{"formula": "RbLiZrS3", "sg": "P21/m", "xc": "r²SCAN with spin–orbit coupling", "r²SCAN energy gap with spin-orbit interaction [eV]": 1.87}